Task: estimate the MACE-MPA-0 (machine-learned potential) result for Pt7Ni (space group Fm-3m) (-1% biaxial strain in the (001) plane).
Answer: cell volume per atom 15.1 Å^3/atom

Q: What does PET-OMat-S (machine-learned potential) give for VIr2Zn (space group P4/mmm) (-2% biaxial strain in the (001) plane)?
A: The cell volume per atom is 13.8 Å^3/atom.

Task: estimate the rev-vdW-DF2 result for B2 RuAl (-4.5% axial strain in the [111] direction).
Answer: DOS within ~0.2 eV of EF 0.764 states/eV per atom, average Fermi velocity 5.677 10⁵ m/s, strain energy 31.74 meV atom⁻¹ and σ (uniaxial, tension positive) -17.77 GPa

Q: What does HSE12 give for V8Au (space group I4/mmm) (+1% biaxial strain in the (001) plane)?
A: The computed band gap is 0.00 eV.

Task: estimate the r2SCAN result for Y4NO3 (space group Pm-3m).
Answer: ρ_calc 6.205 g cm⁻³, average nearest-neighbor distance 2.408 Å, length of lattice vector a 4.817 Å and average Y-site bond length (6 nearest neighbors) 2.408 Å

Q: What does PET-OMat-S+D3(BJ) (machine-learned potential) give for AuGaTe2 (space group #1) (remark: without LO-TO splitting)?
A: The ω_max(Γ) is 235 cm⁻¹.

Q: What does PBEsol give for Hf2V2C3 (space group #139)?
A: The elastic constant C33 is 384.9 GPa, the elastic constant C44 is 127.8 GPa, the Poisson's ratio (Hill) is 0.247, the isotropic aggregate VP is 6.388 km s⁻¹, the vt (polycrystal) is 3.701 km s⁻¹ and the Debye temperature from elastic constants is 536.1 K.

Q: What does HSE06 give for Ra2MgSeO6 (space group #225)?
A: The cell volume per atom is 13.3 Å^3/atom.

Q: What does r2SCAN give for Ba2Mg (space group I4/mmm)?
A: The DOS within ~0.2 eV of EF is 1.104 states/eV per atom and the average Fermi velocity is 3.824 10⁵ m/s.

Task: estimate the HSE06 result for Fe8CoNi3 (space group #12).
Answer: net magnetization 2.51 μ_B/atom

Task: estimate the r2SCAN result for Mg2Cd3Se2Te3 (space group #44).
Answer: softest optical mode frequency at q = 0 (negative if unstable) 30.84 cm⁻¹, ε∞ (isotropic average) 6.019 and n∞ (orientational average) 2.453

Task: estimate the HSE06 result for PbZrO3 (space group #167).
Answer: ρ_calc 8.172 g cm⁻³, length of lattice vector a 5.851 Å and average Pb-site bond length (12 nearest neighbors) 2.932 Å
In experiments on PbZrO3 (Pbam), the density is 8.3 g/cm³.

Q: What does SCAN give for Hf2ZrTiN4 (space group #156)?
A: The DOS within ~0.2 eV of EF is 0.281 states/eV per atom.

Q: What does r2SCAN give for GaAl3As4 (space group #115) (remark: without LO-TO splitting)?
A: The ω_max(Γ) is 395 cm⁻¹.

Task: estimate the HSE06 result for InAlPSb (space group #17) (with the lattice vectors of InAlAsSb).
Answer: computed band gap 0.80 eV

Task: estimate the r²SCAN+SOC result for HfWN2 (space group #187).
Answer: DOS within ~0.2 eV of EF 0.389 states/eV per atom and average Fermi velocity 5.922 10⁵ m/s

Task: estimate the SevenNet-0 (machine-learned potential) result for SnPb3O6 (space group #146).
Answer: shear modulus (VRH average) 12.80 GPa, Young's modulus (Voigt–Reuss–Hill average) 33.95 GPa, maximum zone-centre vibrational frequency of the computational cell 491.5 cm⁻¹, Poisson's ratio (Hill) 0.326, isotropic aggregate VP 2.598 km s⁻¹ and vt (polycrystal) 1.320 km s⁻¹

Q: What does SevenNet-l3i5+D3(BJ) (machine-learned potential) give for K2SrOsO6 (space group #225)?
A: The shear modulus (VRH average) is 31.97 GPa, the Young's modulus (Voigt–Reuss–Hill average) is 83.59 GPa, the elastic constant C11 is 150.8 GPa, the elastic constant C12 is 33.16 GPa, the elastic constant C44 is 20.72 GPa and the Poisson's ratio (Hill) is 0.307.

Q: What does HSE06 give for Cs2HfBr6 (space group Fm-3m) (on the lattice of Cs2HfI6)?
A: The average nearest-neighbor distance is 2.975 Å and the avg. 1NN shell distance (Br site) is 2.617 Å.

Q: What does PET-OMat-S (machine-learned potential) give for HfPd5Zn (space group #123)?
A: The softest optical mode frequency at q = 0 (negative if unstable) is 94.39 cm⁻¹.

Q: What does GW (G0W0@HSE06) give for Cd3SnS2Te2 (space group #156) (P = 6 GPa)?
A: The computed smallest direct gap is 1.339 eV.

Q: What does PBEsol give for Mo2PtNi (space group #123)?
A: The elastic constant C44 is 178.9 GPa, the ħω_p (directional average) is 5.902 eV, the ħω_p,ab is 6.039 eV, the c-axis Drude plasma frequency is 5.616 eV, the directionally averaged resistivity–mean free path product is 7.353 10⁻¹⁶ Ω m² and the resistivity–mean free path product in the basal plane is 7.202 10⁻¹⁶ Ω m².

Task: estimate the r2SCAN result for La2Rh4Zn5In (space group Cmmm).
Answer: ρ_calc 8.615 g cm⁻³, average nearest-neighbor distance 2.677 Å, length of lattice vector a 5.492 Å, cell length b 9.575 Å, c lattice constant 8.292 Å and mean bond length at the Zn site for 8-fold coordination 2.675 Å

Task: estimate the DSH result for Al3InS2Se4 (space group P1).
Answer: computed band gap 3.54 eV

Q: What does vdW-DF3-opt1 give for NbNiCuAl (space group #186)?
A: The DOS within ~0.2 eV of EF is 0.527 states/eV per atom.

Q: What does MACE-MPA-0 (machine-learned potential) give for NaScPb2O6 (space group #146)?
A: The softest optical mode frequency at q = 0 (negative if unstable) is 107.2 cm⁻¹.

Q: What does AFQMC give for Sr2SbBr (space group R-3m)?
A: The crystal binding energy relative to isolated atoms is 3.565 eV/atom.

Q: What does HISS give for W7Ag (space group #12)?
A: The computed band gap is 0.00 eV.

Task: estimate the rev-vdW-DF2 result for Sr2FeAgO6 (space group R-3) (remark: doubtful: it includes the strain energy of another functional's geometry).
Answer: ΔEf -1.77 eV/atom

Q: What does rVV10 give for alpha-GeS (strained +1.5% in shear between [010] and [100])?
A: The softest optical mode frequency at q = 0 (negative if unstable) is 39.74 cm⁻¹.

Task: estimate the LDA result for V3N2 (space group #167).
Answer: cell volume per atom 9.4 Å^3/atom

Task: estimate the PBEsol result for Cd2SiS4 (space group I-42m) (on the lattice of Hg2SiS4) (remark: without LO-TO splitting).
Answer: ω_max(Γ) 520 cm⁻¹